DFT results

When threefold-coordinated Ge atom bonded to two Ge and one O, close to the SiO2/Ge(001) interface (Ge side of interface 1, d = 0.6 Å) is calculated with HSE06 (remark: one site in one model; a metastable level; this method failed its lab check on Si and SiC; includes rebonding), the configuration coordinate displacement ΔQ for the +1/0 transition is 9.0 amu^½ Å.

When Tc replacing Ge in rutile GeO2 in #136 (charge +2, spin 1/2, about D2h symmetry, nucleus: O with 3 Ge at 1.88 to 1.93 Å, 3.33 Å from the atom with the most spin, mean of 4 alike) is calculated with r²SCAN on HSE06 geometries, the electric quadrupole interaction constant eQV_zz/h of O-17 is 7.68 MHz and the atomic spin population (Voronoi partitioning) is 0.000 electrons.

When the reaction Rh(C2H4)2(acac)* → Rh(C2H4)2* + acac* on Rh(111) precovered with 10.2 Si per nm² (1.57 nm² cell, acac: acetylacetonate) is calculated with optB88-vdW//rev-vdW-DF2 (remark: the same calculation in rev-vdW-DF2 missed its lab check on clean surfaces' barriers; the surface itself rearranges; a bond is so stretched that an adsorbate may be little more than its pieces; an adsorbed state may be short-lived; the saddle has no imaginary mode on a rigid slab), the E_a from the adsorbed reactant is 0.06 eV.

We ran r2SCAN on Au on Si's site next to Ge on Si's site in diamond cubic Si in Fd-3m (net spin 3 μB at charge 0 and 2 μB at charge -1, in a metastable form at charge -1) (remark: the spin is unsure; the pair isn't bound at some charges) and found that its configuration coordinate displacement ΔQ for the 0/-1 transition is 2.26 amu^½ Å and its largest atomic displacement between the 0 and -1 charge states is 0.12 Å.